Computed values

Compound; System; Functional; Remark; D(E) averaged from about 0.2 eV below to about 0.2 eV above EF [states/eV per atom]
Ag2Cu3; (101) film, about 8 Å thick, with In for the outermost Ag; PBEsol; doubtful; 0.298